Simulation summary

Crystal	Case	Theory	Result
clean Cu(111) single-crystal surface	ordered monolayer of the phosphonic acid C6H7O3P (R-PO(OH)2 → RPO3* + H2, R = phenyl), 3.64 × 10¹⁴ molecules/cm², 1 per cell	rev-vdW-DF2	average number of bonds anchoring the adsorbate to the surface 4 per molecule; mean bonding distance between oxygen in the molecule and copper in the surface 2.03 Å
bare anatase TiO2(101)	ordered monolayer of the amine C6H7N (R-NH2 → RNH2*, R = phenyl), 3.45 molecules per nm², 2 per cell	rev-vdW-DF2	average number of bonds anchoring the adsorbate to the surface 1 per molecule; mean bonding distance between nitrogen in the molecule and titanium in the surface 2.38 Å